DFT results

PtNi2 intermetallic (space group Immm) / EAM (force field) / mean atomic volume: 11.8 Å^3/atom